First-principles data

r²SCAN+rVV10//rev-vdW-DF2 gives the reaction ZrI* + H* → Zr* + HI* on Al-terminated D023-ZrAl3(110) (remark: the same calculation in rev-vdW-DF2 missed its lab check; no saddle was found on the path) an energy barrier of the proposed pathway from the isolated adsorbed reactants of 2.72 eV.
rev-vdW-DF2 gives the reaction MoO2(acac)2* + O* → MoO2(CH3C(O)CHC(CH2)O)(acac)* + OH* on Mo(321) precovered with 7.8 O per nm² (1.67 nm² cell, acac: acetylacetonate) (remark: this method missed its lab check on clean surfaces' barriers; the layer rearranges into a higher form than its reference, and a lower one may exist; no saddle, and the path may rise further) an energy barrier of the proposed pathway from the isolated adsorbed reactants of 1.25 eV.